Calculations on tetragonal IrCoLaGe2 [No. 119] with WC yield an average DOS within approximately ±0.2 eV of the Fermi level of 0.535 states/eV per atom.
Calculations on tetragonal AgPtMg2 [No. 123] with r²SCAN+SOC yield a V/N of 16.8 Å3/atom.